Calculated properties

We ran HSE06 on r²SCAN geometries on a Zn atom (bonded to 4 O at 1.89 to 2.15 Å) in amorphous InGaZnO4 quenched at 3 K/ps (defect-free, quenched sample 2) (remark: such values missed their lab check; a learned potential made the glass) and found that its zinc-67 quadrupolar coupling C_Q is -33.2 MHz.